Calculated properties

| Compound | Method | Shortest bond from adsorbate Ir to surface Ir [Å] | Nearest-neighbour F_ads–Ir_surf distance [Å] | Maximum Ir-F bond length within the adsorbate [Å] |
|---|---|---|---|---|
| IrF5 on Ir(100) | rev-vdW-DF2 | 2.85 | 2.15 | 2.01 |